According to GGA-PBE, Hf substituting for La in LaYAl2O6 in R32 (1 in 4) (remark: doubtful: the moment doesn't fit the electron count, so bands are partly filled on this k-mesh) has a cell spin magnetic moment of 0.851 Bohr magnetons and a largest local magnetic moment (spin contribution) of 0.307 Bohr magnetons. According to PBE+D3(BJ), an antimony atom occupying a cadmium lattice site in defect chalcopyrite CdAl2Te4 in I-4 (substitution level 1/5) has a cell spin magnetic moment of 1 Bohr magnetons and a largest local magnetic moment (spin contribution) of 0.200 Bohr magnetons. At the LDA level, Hg substituting for Ga (site 1 of 4) in In3Ga4AlSe8 in P3m1 (25% Hg) (remark: doubtful) shows a cell spin magnetic moment of 0.145 Bohr magnetons and a largest local magnetic moment (spin contribution) of 0.062 Bohr magnetons. According to GGA-PBE, a manganese atom occupying a molybdenum lattice site in lacunar spinel Mo4GaS8 in F-43m (substitution level 1/8) has a cell spin magnetic moment of 0.934 Bohr magnetons and a largest local magnetic moment (spin contribution) of 0.162 Bohr magnetons. At the PW91 level, a sulfur atom occupying a nitrogen lattice site (next to 3 B) in SbBN2 in P-3m1 (substitution level 1/16) shows a cell spin magnetic moment of 0.959 Bohr magnetons and a largest local magnetic moment (spin contribution) of 0.206 Bohr magnetons. According to GGA-PBE, a magnesium atom occupying a lithium lattice site (site 4 of 5) in Li5PCl2 in P2/m (substitution level 1/20) has a cell spin magnetic moment of 0.998 Bohr magnetons and a largest local magnetic moment (spin contribution) of 0.100 Bohr magnetons. At the GGA-PBEsol level, a cadmium atom occupying an aluminum lattice site (site 3 of 3) in LuAl3N4 in P3m1 (x_Cd = 16.7%) (remark: doubtful: the moment doesn't fit the electron count, so bands are partly filled on this k-mesh) shows a cell spin magnetic moment of 0.802 Bohr magnetons and a largest local magnetic moment (spin contribution) of 0.471 Bohr magnetons. According to PBE+D3(BJ), an antimony atom occupying a selenium lattice site (site 5 of 5) in CuBi2LaSe5 in P3m1 (substitution level 1/20) (remark: doubtful) has a cell spin magnetic moment of 0.241 Bohr magnetons and a largest local magnetic moment (spin contribution) of 0.024 Bohr magnetons.